According to LDA, ordered In0.5Ga0.5Sb (space group P3m1) ((10-10)-plane biaxial strain: -1%) has an energy relative to the unstrained structure of 1.971 meV per atom and a mean in-plane stress σ∥ (positive = tensile) of -1.041 GPa.

According to MACE-MPA-0 (machine-learned potential), La2LuO6Y (space group Pm) (-1.5% [100] uniaxial strain) has an energy relative to the unstrained structure of 1.005 meV per atom and a uniaxial normal stress (compression negative) of -1.417 GPa.

At the PBEsol level, CN3Zr4 (space group Pm-3m) ((001)-plane biaxial strain: -3%) (remark: doubtful) shows an energy relative to the unstrained structure of 48.91 meV per atom.

According to PBEsol, alpha-quartz SiO2 (space group P3121) (+1% uniaxial strain along [0001]) has an energy relative to the unstrained structure of 0.273 meV per atom and a uniaxial normal stress (compression negative) of 0.908 GPa.

At the EAM (force field) level, ordered W0.5Mo0.5 (space group Imma) (+1.2% [010] uniaxial strain) shows an energy relative to the unstrained structure of 2.519 meV per atom and a uniaxial normal stress (compression negative) of 4.246 GPa.

According to PBE, a nanosheet of GaTe (isotropic in-plane strain of +1.2%) has an energy relative to the unstrained structure of 2.243 meV per atom and a mean in-plane 2D stress (positive = tensile) of 0.783 N/m.

At the PET-OMat-S (machine-learned potential) level, Ca2CdGe (space group Fmmm) (+2% uniaxial strain along [001]) shows an energy relative to the unstrained structure of 1.120 meV per atom and a uniaxial normal stress (compression negative) of 0.601 GPa.

According to PBEsol, SnSiGe2 (space group Cm) (-1% biaxial strain in the (100) plane) has an energy relative to the unstrained structure of 2.437 meV per atom and a mean in-plane stress σ∥ (positive = tensile) of -1.493 GPa.